DFT results

triclinic C14H16CuF6N8O6S2 (P-1) | r²SCAN+rVV10 | hole effective mass mh* at 8° to the [101] axis 34 m0
trigonal YInMo2O8 (yttrium indium molybdenum oxide) (P-3m1) | r²SCAN+U | elastic stiffness constant C11 72.6 GPa | elastic stiffness constant C12 38.2 GPa | elastic stiffness constant C13 18.6 GPa | elastic stiffness constant C33 37.1 GPa | elastic stiffness constant C44 10.1 GPa | elastic stiffness constant C14 -2.4 GPa